Simulation summary

1. Sc5Rh6In in Cmmm: r2SCAN elastic constant (C11) 246 GPa, elastic constant (C12) 112 GPa, elastic constant (C13) 110 GPa, elastic constant (C22) 247 GPa, elastic constant (C23) 108 GPa, elastic constant (C33) 242 GPa
2. C20H14CuN10O14S4 in P-1: r2SCAN+rVV10 nearest neighbours (C–H) 1.08 Å, nearest neighbours (O–N) 1.22 Å, nearest neighbours (C–O) 1.26 Å, nearest neighbours (C–N) 1.30 Å, nearest neighbours (C–C) 1.37 Å, nearest neighbours (C–S) 1.72 Å
3. CuGa2O4 (copper(II) gallate) in P4122: r2SCAN elastic constant (C11) 368 GPa, elastic constant (C12) 112 GPa, elastic constant (C13) 151 GPa, elastic constant (C33) 225 GPa, elastic constant (C44) 92.3 GPa, elastic constant (C66) 45.4 GPa
4. EuGeBr4 in C2: r2SCAN+rVV10 volume 32.9 Å³ per atom